DFT results

DFT-r2SCAN predicts that beta-FeSi2 has a formation energy of -0.28 eV atom⁻¹. When FeSi2 (Cmce) is measured, the formation enthalpy is -19.4 kcal/mol (β-lebeauite, 298 K). DFT-r2SCAN predicts that GaHf3N2 (P6_3/mmc, #194) has a formation energy of -1.43 eV atom⁻¹.